We ran r2SCAN with HSE06 band edges on a chlorine dopant on an oxygen site (Cl<sub>O</sub>) in alpha-zinc pyrovanadate (site (0.22, 0.42, 0.11), multiplicity 8, Wyckoff letter f) and found that its zero-phonon line (ZPL) for hole capture at q = 0 is 2.35 eV, its lattice relaxation energy for hole capture by the 0 charge state is 0.60 eV, its average phonon energy for hole capture in charge state 0 is 93 meV, its classical barrier for nonradiative hole capture in charge state 0 is 1.28 eV, its peak emission energy E<sub>em</sub> for hole capture at charge 0 (if radiative) is 1.75 eV and its PL FWHM (300 K, hole capture, initial charge 0) is 0.57 eV.
When a rhombohedral chromic bromide(0001) slab (3 Br termination above 2 Cr) is calculated with r2SCAN+U+rVV10, the E<sub>cleav</sub> is 14.6 meV/Å^2 and the tensile surface stress τ averaged over in-plane directions is 0.0 N/m.
We ran r2SCAN+rVV10 on a neutral tellurium-site vacancy (V<sub>Te</sub>) in MoY<sub>2</sub>Te<sub>3</sub>O<sub>12</sub> in Pnma (Wyckoff position 8d at (0.17, 0.59, 0.73), in the Te-rich limit) and found that its formation energy before geometry optimization is 9.80 eV and its change in net magnetisation is 2 μB.
We ran r2SCAN+rVV10 with HSE06 band edges on a native cesium interstitial (Cs<sub>i</sub>) in CsAsSe<sub>2</sub> in Pbca (remark: further charges may be stable) and found that its zero-phonon line (ZPL) for hole capture at q = 0 is 1.13 eV, its lattice relaxation energy for hole capture by the 0 charge state is 0.58 eV, its peak emission energy E<sub>em</sub> for hole capture at charge 0 (if radiative) is 0.55 eV and its PL FWHM (300 K, hole capture, initial charge 0) is 0.41 eV.